Calculated properties

formula	space group	system	functional	largest lasting moment of a d shell in the paramagnet [μB]	largest instantaneous moment of a d shell [μB]
Ba2CuO2F2	I4/mmm	at 2 GPa	PBEsol+DMFT	0.772	0.907